Simulation summary

## Ru(0001), with a quarter layer of O in hcp hollows (2×2), N atom (bonded to 3 C and Al) of intact adsorbed AlH3(NMe3), coverage 0.99 per nm²
r²SCAN ΔSCF on r²SCAN+rVV10 geometries results
remark: not checked against measurements; at best metastable, as a reacted form is lower
initial-state part of the N 1s shift (relative to N bonded to 3 C and Al in gaseous AlH3(NMe3), after adding the adsorbate-free surface's work function): 0.36 eV

## TiN(100) (clean surface), N atom (bonded to 2 H and C, and to Ti of the surface) of intact adsorbed BuNH2, coverage 0.86 per nm²
r²SCAN ΔSCF on r²SCAN+rVV10 geometries results
remark: not checked against measurements
initial-state part of the N 1s shift (relative to N bonded to 2 H and C in gaseous BuNH2, after adding the adsorbate-free surface's work function): 1.51 eV